According to HSE06, a neutral Mo vacancy in ZrMoAl6 [P4/mmm] (32-atom cell) has an electronic density of states near the Fermi level (within about 0.4 eV) of 0.193 states/eV per atom. At the HSE12s level, Ta5W3 [R32] shows an electronic density of states near the Fermi level (within about 0.4 eV) of 0.751 states/eV per atom.